DFT results

Calculations on CHCHC(O)CHC(ads) → CCHC(O)CHC(ads) + H(ads) on the Ru(0001) surface with rev-vdW-DF2 yield a C–H distance in the transition state, breaking bond of 1.60 angstrom, a ν‡ (magnitude of the imaginary frequency, fixed slab) of 802 cm^-1, a net Bader charge of the adsorbate at the transition state of -1.33 e and a ZPE correction to E_a,fwd of -0.11 eV.